First-principles data

Crystal, Space group, System, Functional, Ionization energy [eV]
InFrO2(110) slab, I-42d, slab thickness = 11.2 Å, r2SCAN+rVV10, 4.7
Al5As2Sb3, R3m, "(11-20) surface, 6.3 Å film", SOGGA, 5.0